Computed values

We ran optB88-vdW//r²SCAN+rVV10 on the reaction Ru(tmm)(CO)3 → Ru(tmm)(CO)2* + CO (Ru(tmm)(CO)3 = tricarbonyl(trimethylenemethane)ruthenium) at a full inhibitor layer of (dimethylamino)trimethylsilane (bound by SiMe3(NMe2) + H* → SiC3H9* + C2H7N; 2.5 per nm²) on amorphous HfO2 with 6.7 OH/nm² (simulation cell cross-section 1.19 nm²) (remark: not checked against measurements; a higher saddle may lie on the way; an unconfirmed saddle; one patch of a glass that a learned potential made) and found that its transition-state energy relative to the separated reactants is 2.05 eV, its energy barrier with respect to the adsorbed state is 2.95 eV and its shift of the transition-state energy by the inhibitor, inhibited less uninhibited surface, each at its best site is 1.47 eV.

When the reaction Hf(MeCp)2Me(OMe) → Hf(MeCp)2(OMe)* + Me* (Hf(MeCp)2Me(OMe) = methoxo(methyl)bis(methylcyclopentadienyl)hafnium) on bare W(110) (1.13 nm² cell) is calculated with r²SCAN+rVV10 (remark: this method missed its lab check on barriers; a lower path may exist; crowded by its periodic images; the saddle may be that of another motion), the transition-state energy relative to the separated reactants is -3.08 eV.

When the reaction O-Ta(NMe2)4* + H → O-Ta(NMe2)3* + HNMe2 (ligand's removal by a hydrogen atom; following O-H* + Ta(NMe2)5 → O-Ta(NMe2)4* + HNMe2; the grafted Ta is bonded to one O of the surface) on hydroxylated α-cristobalite SiO2(101) with 4.9 single silanols per nm² (periodic surface cell, 1.63 nm²) is calculated with HSE06-D3(BJ)//r²SCAN+rVV10 (remark: not checked against measurements), the transition-state energy relative to the separated reactants is -0.37 eV.

When the reaction Ru(PhEt)(Et-chd) → Ru(PhEt)* + Et-chd* (Ru(PhEt)(Et-chd) = (1-ethyl-1,4-cyclohexadiene)(ethylbenzene)ruthenium) at a full inhibitor layer of bis(dimethylamino)dimethylsilane (bound by SiMe2(NMe2)2 → SiC6H17N2* + ½ H2; 1.9 per nm²) on clean Ru(0001) (simulation cell cross-section 1.57 nm²) is calculated with optB88-vdW//r²SCAN+rVV10 (remark: not checked against measurements; a higher saddle may lie on the way; from a constrained structure, not a true saddle; the inhibitors move aside, over an unknown barrier), the transition-state energy relative to the separated reactants is 2.35 eV, the energy barrier with respect to the adsorbed state is 3.33 eV and the shift of the transition-state energy by the inhibitor, inhibited less uninhibited surface, each at its best site is 4.17 eV.

We ran PBE0-D3(BJ) on r²SCAN+rVV10 geometries on the reaction Nb-O + H2O → Nb-OH + H-O of one molecule with one Nb-O bond in a-Nb2O5 (single typical site: bond length 2.05 Å, Nb under attack with 7 O neighbors, departing O with 2 Nb neighbors and a bond angle of 110°) (remark: barely checked against measurements; a learned potential made the glass; other bonds change too; probably about 0.2 eV too low, to judge by coupled cluster on molecules; the search is unsure in glasses with a metal; the attacked bond doesn't fully break) and found that its energy of the activated complex relative to the free gas and the bare glass is 0.78 eV.

We ran optB88-vdW//r²SCAN+rVV10 on the reaction C4H11OSi* + H2 → SiMe3(OMe) + H* at a full inhibitor layer of methoxytrimethylsilane (bound by SiMe3(OMe) → SiC4H11O* + ½ H2; 2.6 per nm²) on clean Mo(110) (simulation cell cross-section 1.54 nm²) (remark: r2SCAN+rVV10 missed its lab check on layers' densities and losses; a barrierless path may exist; a higher saddle may lie on the way; a lower path may exist; the saddle covers only part of the step) and found that its transition-state energy relative to the separated reactants is 0.26 eV and its largest local barrier along the path, from an on-path minimum is 1.63 eV.

We ran rev-vdW-DF2//r²SCAN+rVV10 on the reaction [C2H3O2]* + HfCp(NMe2)3 → NMe2* + [C2H3O2]Hf(C5H5)(NMe2)2 (HfCp(NMe2)3 = (cyclopentadienyl)tris(dimethylamido)hafnium) at a full inhibitor layer of acetic acid (bound by AcOH + NH2* → C2H3O2* + NH3; 4.3 per nm²) on amorphous Si3N4 with 4.3 NH2 and 4.3 NH per 100 Å² of surface (simulation cell cross-section 1.16 nm²) (remark: not checked against measurements; a higher saddle may lie on the way; its edge-sharing tetrahedra may be unusually reactive; one patch of a glass that a learned potential made; the slab has a lower form) and found that its transition-state energy relative to the separated reactants is 2.75 eV and its energy barrier with respect to the adsorbed state is 3.51 eV.

We ran rev-vdW-DF2//r²SCAN+rVV10 on the reaction O-[C3H9Si]* + MoOF4 → O-MoOF3* + [C3H9Si]F at a full inhibitor layer of (dimethylamino)trimethylsilane (bound by SiMe3(NMe2) + H* → SiC3H9* + C2H7N; 2.7 per nm²), less one molecule per cell, on amorphous Al2O3 with 7.2 OH/nm² (simulation cell cross-section 1.11 nm²) (remark: not checked against measurements; an unconfirmed saddle; one patch of a glass that a learned potential made; the slab has a lower form) and found that its transition-state energy relative to the separated reactants is -0.27 eV and its energy barrier with respect to the adsorbed state is 0.95 eV.

We ran r²SCAN+rVV10 on the reaction B-O + NH3 → B-NH2 + H-O of one molecule with one B-O bond in borosilicate glass with four B to 15 Si (modelled as Si30B8O72) (lowest found in a search over such bonds) (remark: barely checked against measurements; the glass is a bond-switching model; probably about 0.2 eV too low, to judge by coupled cluster on molecules) and found that its energy of the activated complex relative to the free gas and the bare glass is 0.29 eV.

When the reaction Ru(tmm)(CO)3 → Ru(CO)3* + tmm* (Ru(tmm)(CO)3 = tricarbonyl(trimethylenemethane)ruthenium) at a full inhibitor layer of 2,2,6,6-tetramethyl-3,5-heptanedione (enol) (bound by Hthd → C11H19O2* + ½ H2; 1.3 per nm²) on clean Cu(111) (simulation cell cross-section 1.48 nm²) is calculated with r²SCAN+rVV10 (remark: not checked against measurements; from a constrained structure, not a true saddle; the inhibitors move aside, over an unknown barrier; the top may be a constrained point on the way into the layer), the transition-state energy relative to the separated reactants is 0.21 eV and the shift of the transition-state energy by the inhibitor, inhibited less uninhibited surface, each at its best site is 0.74 eV.

When the reaction O-H* + HfCl4 → O-HfCl3* + HCl at a full inhibitor layer of butylphosphonic acid (bound by BuPO3H2 + OH* → PC4H10O3* + H2O; 5.6 per nm²), less one molecule per cell, on Cu2O(100) with 5.6 bridging OH/nm² (model of native copper oxide) (simulation cell cross-section 1.43 nm²) is calculated with HSE06-D3(BJ)//r²SCAN+rVV10 (remark: not checked against measurements; from a constrained structure, not a true saddle; the reference layer relaxed to a lower form; the true top may be higher), the transition-state energy relative to the separated reactants is 0.68 eV, the energy barrier with respect to the adsorbed state is 1.28 eV and the shift of the transition-state energy by the inhibitor, inhibited less uninhibited surface, each at its best site is 1.60 eV.

We ran r²SCAN+rVV10 on the reaction [C4H9O3P]H* + Ru(EtCp)2 → [C4H9O3P]Ru(EtCp)* + EtCpH (Ru(EtCp)2 = bis(ethylcyclopentadienyl)ruthenium) at a full inhibitor layer of butylphosphonic acid (bound by BuPO3H2 → PC4H10O3* + ½ H2; 5.6 per nm²), less one molecule per cell, on pristine (100) surface of TiN (simulation cell cross-section 1.78 nm²) (remark: not checked against measurements; from a constrained structure, not a true saddle) and found that its transition-state energy relative to the separated reactants is 6.17 eV and its energy barrier with respect to the adsorbed state is 6.80 eV.

When the reaction [C4H8O]H* + HfCl4 → [C4H8O]HfCl3* + HCl at a full inhibitor layer of butanal (bound by butanal + H* → C4H9O*; 3.0 per nm²) on hydroxylated m-ZrO2(-111) with 4.5 bridging OH/nm² (simulation cell cross-section 1.33 nm²) is calculated with rev-vdW-DF2//r²SCAN+rVV10 (remark: not checked against measurements; an unconfirmed saddle), the transition-state energy relative to the separated reactants is -0.91 eV and the energy barrier with respect to the adsorbed state is 0.24 eV.